Cr3Si-type Mo3Al was studied in isotropic Eliashberg theory in PBEsol, where its isotropic Eliashberg Tc equals 0.0 K. Experimentally, Mo3Al (Pm-3n) has a superconducting temperature of 0.58 K (A15, highest reported, composition may deviate from 3:1).
Cr3Si-type Mo3Pt was studied in isotropic Eliashberg theory in PBEsol, where its isotropic Eliashberg Tc equals 7.7 K. Experimentally, it has a superconducting temperature of 8.8 K (A15).
ZrBeSi (P6_3/mmc, #194) was studied in isotropic Eliashberg theory in PBEsol, where its isotropic Eliashberg Tc equals 0.0 K.
RhH2 (Fm-3m, #225) was studied in isotropic Eliashberg theory in r2SCAN, where its isotropic Eliashberg Tc equals 0.2 K.
Within isotropic Eliashberg theory in PBEsol, TaBeB (P-6m2, #187) is found to have an isotropic Eliashberg Tc of 0.0 K.
Zr2PdH2 (I4/mmm, #139) was studied in isotropic Eliashberg theory in PBEsol, where its isotropic Eliashberg Tc equals 2.3 K.
Within isotropic Eliashberg theory in PBEsol, γ-TiAl (P4/mmm, #123) is found to have an isotropic Eliashberg Tc of 0.6 K.
Within isotropic Eliashberg theory in r2SCAN, AcH2 (Fm-3m, #225) is found to have an isotropic Eliashberg Tc of 0.0 K.